Computed values

When the band of the antisymmetric Mo-O stretch of O bonded to Mo and Ni (one mode per cell) at the reacting site after the step MoO2Cl2 → MoO2Cl* + Cl* on clean Ni(111) surface (0.8 nm² cell) is calculated with DFT-PBEsol (remark: such values missed their lab check in r2SCAN+rVV10; the product may have lower forms), the harmonic wavenumber is 795 cm-1.
We ran DFT-PBEsol on the band of the bend of NH bonded to three Ga (2 modes per cell) at the reacting site after the step N-H* + SiMe3(NMe2) → N-SiMe3* + HNMe2 on GaN(10-10) slab with a single H adsorbed on every top-layer N and a single NH<sub>2</sub> on every top-layer Ga (1.0 nm² cell) (remark: another conformer than in r2SCAN+rVV10; the product may have lower forms) and found that its harmonic wavenumber (intensity-weighted mean) is 961 cm-1.